With r2SCAN, we obtain for tetragonal AuMn2Zr3 in No. 123 a sizes of spin moments (with spin-orbit coupling, Mn) of 3.72 μB and a net spin moment (with spin-orbit coupling) of 4.73 μB per formula unit.
With r2SCAN+rVV10, we obtain for tetragonal ordered SrSe0.25S0.75 in No. 123 a bulk modulus of 52 GPa.
Calculations on orthorhombic chromium niobate (CrNbO4) in No. 60 with r2SCAN+U yield an effective density of valence states at 300 K of 5.2e+19 per cm³, a distance to the next valence band of its spin of 0.15 eV and a distance to the valence top of the other spin of 1.23 eV.
Calculations on orthorhombic Sn2TiCuS5 in No. 36 with r2SCAN+rVV10 yield a mean Bader charge (Cu) of 0.54 e, a mean Bader charge (Ti) of 1.82 e, a mean Bader charge (Sn) of 1.20 e and a mean Bader charge (S) of -0.95 e.
Calculations on orthorhombic Pt2YbSi in No. 62 with r2SCAN yield an electrons per atom (filled shells, Si 3p) of 2.8 and a band centre from the Fermi level (filled shells, Si 3p) of -4.33 eV.
With r2SCAN+U, we obtain for K2MnSn3O8 in R3m a net magnetic moment of 0.00 μB per atom.
Calculations on orthorhombic GaSb3Se6 in No. 36 with r2SCAN+rVV10 yield a hole density of states mass of 1.7 m_e, an effective density of valence states at 300 K of 5.6e+19 per cm³ and a distance to the next valence band of 0.06 eV.
Calculations on tetragonal NiLaSb2 in No. 139 with r2SCAN yield a formation energy of -0.84 eV per atom.